Q: What does PBEsol give for the band of the Si-N stretch of NH2 bonded to Si (mixed with the motion of the slab's own bonds; one mode per cell) at the reacting site after the step N-MoF5* + NH3 → N-MoF4(NH2)* + HF (earlier: MoF6 binds at N-H and loses F as HF; one surface proton had also moved) on β-Si3N4(0001) covered with NH2 (6.0 nm⁻²) and NH (6.0 nm⁻²) (slab model with a cell area of 1.5 nm²) (remark: such values missed their lab check in r2SCAN+rVV10; the product may have lower forms; less sure, as it couples to atoms that were held)?
A: The ω_harm is 836 cm⁻¹.

Q: What does RPBE//r2SCAN+rVV10 give for the reaction O-Mo(NMe2)3* + H2O → O-Mo(NMe2)2(OH)* + HNMe2 (co-reactant's ligand exchange; following O-H* + Mo(NMe2)4 → O-Mo(NMe2)3* + HNMe2; the grafted Mo is bonded to one O of the surface) on low-cristobalite SiO2(101) with 4.9 single silanol groups per square nanometre (1.63 nm² simulation cell) (remark: r2SCAN+rVV10 missed its lab check on barriers; a lower path may exist)?
A: The energy barrier measured from the adsorbed state is 0.55 eV and the energy of the transition state above the separated reactants is 0.34 eV.

Q: What does r²SCAN give for Al-doped polar orthorhombic HfO2 (Pca2₁) with Al on 6.25% of cation sites and charge-compensating vacancies on 1.56% of O sites (stress-free, one SQS (Hf30Al2O63), homogeneous switching, polar layers become spacers and spacers become polar) (remark: not checked against measurements)?
A: The energy offset of the reversed-polarization state from the starting state, without dopant migration is 22.2 meV per formula unit and the Psp (half the switching charge along c) is 42.3 μC cm⁻².

Task: estimate the PBEsol on rescaled r2SCAN geometries result for a freestanding 1.78 nm thick membrane with (111) surface orientation, made of cubic Ir (iridium) in Fm-3m, no. 225 (8-atomic-layer slab, ordered O adsorption on the top side at a coverage of 7.8 × 10¹⁴ atoms/cm²) (remark: not checked against measurements).
Answer: adsorption energy per O atom relative to ½ O2 (negative = bound, no ZPE) -1.79 eV

Q: What does transition-state theory on rev-vdW-DF2//r2SCAN+rVV10 give for the reaction [C2H3O2]* + Hf(NMe2)4 → NMe2* + [C2H3O2]Hf(NMe2)3* (Hf(NMe2)4 = tetrakis(dimethylamido)hafnium) at a full inhibitor layer of acetic acid (bound by AcOH → C2H3O2* + ½ H2; 5.6 per nm²), less one molecule per cell, on TiN(100) (clean surface) (lateral cell area 1.78 nm², under 10 Pa of gas) (remark: not checked against measurements; its electronic state is in doubt; with estimated vibrations)?
A: The Arrhenius activation energy for reaction from the adsorbed state (250 °C) is 1.09 eV, the log10(k/s⁻¹) from the adsorbed state at 250 °C is -2.7 and the log10(r_fwd / s⁻¹) per site at 250 °C, reverse reaction neglected is -9.5.

Task: estimate the optB88-vdW//r2SCAN+rVV10 result for the reaction Si(nPr)(OMe)3 → C6H15O3Si* + H* (by C-H scission; Si(nPr)(OMe)3 = trimethoxy(propyl)silane) on clean (110) surface of tungsten (1.13 nm² periodic slab model) (remark: r2SCAN+rVV10 missed its lab check on barriers; the adsorbed molecule has a nearly broken bond).
Answer: reaction barrier from the adsorbed state 0.56 eV

Task: estimate the rev-vdW-DF2 result for the reaction cyclo[CH2CH2CH2CH2CH]* → cyclo[CH2CH2CH2CHCH]* + H* on Si-terminated NiSi2(111) (remark: this method missed its lab check).
Answer: Ea from the adsorbed reactant 1.52 eV

Task: estimate the HSE06 on r2SCAN geometries result for a Ga atom (neighbours O at 1.84, 1.86, 1.87 and 1.89 Å; nearest metal Ga at 3.02 Å; 3.1 Å from the defect) at interstitial H (charge +1; as a hydroxyl; nearest metals In at 2.7 Å, Ga at 2.7 Å, In at 2.7 Å, Ga at 2.8 Å and In at 2.9 Å) in amorphous ternary oxide containing indium and gallium in a mole ratio of 1 to 1 (remark: such values missed their lab check; a learned potential made the glass; includes a lasting rearrangement of the glass).
Answer: nuclear quadrupole coupling constant C_Q of ⁷¹Ga -14.4 MHz and asymmetry parameter η of the electric field gradient tensor 0.41

Task: estimate the rev-vdW-DF2 result for the NH2 adsorbate layer on the N termination of ε-TaN(10-11) (periodic surface cell of 1.12 square nanometres) (remark: the surface itself rearranges; at best metastable in rev-vdW-DF2; a forced packing, past saturation).
Answer: φ (coverage 12.5 nm⁻²) 2.87 eV and adsorbate Bader charge, averaged over the adlayer, at 12.5 adsorbates/nm² -0.50 e

Task: estimate the r2SCAN+rVV10 result for anion-substituted WZ Al0.75Sc0.25N ([P] = 4.17% of anions) (zero pressure, one Al36Sc12P2N46 SQS, single-domain state) (remark: not checked against measurements).
Answer: e33 2.02 C/m², e31 -0.63 C/m², e15 -0.25 C/m² and piezoelectric modulus e31,f of a laterally clamped film -1.55 C/m²

Q: What does r2SCAN+rVV10 give for lone Zr atom on substrate-free pristine single-layer graphene (remark: not checked against measurements; assumes that the spin changes freely)?
A: The Eb for penetration through the sheet, from the landing site is 7.20 eV.

Task: estimate the scalar-relativistic r2SCAN result for an isolated system of one neutral silver atom and one neutral thallium atom (spin treatment: unrestricted, state: lowest found).
Answer: mean-square total spin ⟨S²⟩ at a distance of 0.9 Å 2.01, mean-square total spin ⟨S²⟩ at a distance of 1 Å 2.01, mean-square total spin ⟨S²⟩ at a distance of 1.1 Å 2.02, mean-square total spin ⟨S²⟩ at a distance of 1.2 Å 2.01, mean-square total spin ⟨S²⟩ at a distance of 1.3 Å 2.04 and mean-square total spin ⟨S²⟩ at a distance of 1.4 Å 2.01

Q: What does r²SCAN give for the Σ9 (5 5 11)/(1 1 13) asymmetric tilt CSL boundary about the [1-10] axis in fcc Al (remark: not checked against measurements; may depend on the cell's size)?
A: The work of separation relative to the crystal's relaxed free surfaces is 1.66 J m⁻².

Q: What does r2SCAN with semicore states give for a Zn atom (bonded to 4 O at 1.93 to 2.09 Å) in a-In–Ga–Zn–O with cation ratio In:Ga:Zn = 5:1:3 (sample 2, generated by quenching, no defect introduced) (remark: such values missed their lab check; a learned potential made the glass)?
A: The C_Q (e²qQ/h) of ⁶⁷Zn is 25.6 MHz.

Task: estimate the PBEsol ΔSCF on r2SCAN+rVV10 geometries result for an O atom (bonded to N) of intact adsorbed NO on pristine rhodium (111) substrate (areal coverage of 1.01 per square nanometer) (remark: not checked against measurements).
Answer: ΔBE(O 1s) vs. O bonded to 2 H in gas-phase H2O, after adding the work function Φ of the adsorbate-free surface -3.77 eV

Task: estimate the HSE06 + one-dimensional multiphonon theory result for a niobium substitutional on gallium in CuAu-type InGaAs2 (M_tot = 1 μ_B at q = +1, M_tot = 2 μ_B at q = 0) (remark: other routes probably dominate; such values missed their lab check badly, and real capture can be far faster).
Answer: direct MPE electron capture cross section at 300 K (initial charge +1) 7.9e-22 cm², direct MPE electron capture cross section at 150 K (initial charge +1) 9.1e-22 cm², direct MPE electron capture cross section at 450 K (initial charge +1) 6.7e-22 cm², electron capture coefficient Cn at 300 K by direct multiphonon capture, initial charge state +1 4.8e-14 cm³/s and thermal activation energy of σn near 300 K, electron capture at q = +1 -0.01 eV